Calculated properties

compound & symmetry & system & method & remark & result \\
\hline
Hf$_{3}$Si$_{2}$ & P4/mbm & dilute-limit Cr incorporation & r2SCAN & it replaces Hf & enthalpy of solution at saturation 0.68 eV; solute misfit volume -6.0 Å³ per solute atom; solute magnetic moment 3.2 Bohr magnetons \\
calcium ferrite-type In$_{2}$O$_{4}$Sr & - & point defect $\mathrm{V_{Sr}}$, in the growth environment that most promotes this defect & r2SCAN with HSE06 band edges & further charges may be stable & ΔH$_{f}$ (E$_{F}$ = E$_{VBM}$ + E$_{g}$/2) 1.97 eV \\
BeCN$_{2}$ & I$\bar{4}$m2 & point defect $\mathrm{O_{N}}$ & HSE06 & - & (−1/+1) charge transition level above the VBM 2.21 eV; (−1/+1) charge transition level below the CBM 2.80 eV; (−2/−1) charge transition level above the VBM 4.60 eV; (−2/−1) charge transition level below the CBM 0.40 eV; (−3/−2) charge transition level above the VBM 4.93 eV; (−3/−2) charge transition level below the CBM 0.08 eV \\
Al$_{7}$N$_{8}$Y (021) & Cm & Al$_{4}$N$_{3}$ termination above N, from the bulk band edges & HSE06 & - & ionisation energy 6.43 eV \\